Computed values

Within r2SCAN+rVV10, RbKGeTeSe2 (space group C2/m) is found to have a V_zz at the Te nucleus of -52.9 ×10²¹ V/m² and a Te quadrupolar asymmetry parameter η_Q of 0.50.
Within HSE06, C6H5NO5S (space group P-1) is found to have a computed band gap of 4.77 eV.
Within r2SCAN, ZrNiBC (space group P4/nmm) is found to have an ε_2 at 3 eV excluding the intraband (Drude) term of 11 and an ε_2 at 5 eV excluding the intraband (Drude) term of 9.6.
C2H6N4S (space group P-1) was studied in r2SCAN+rVV10, where its electron effective mass m* along a direction tilted 18° from the reciprocal axis b* equals 3.1 m0, its electron effective mass at 16° from the a axis equals 3.9 m0 and its effective mass of electrons at an angle of 2° to the normal of the ab plane equals 28 m0.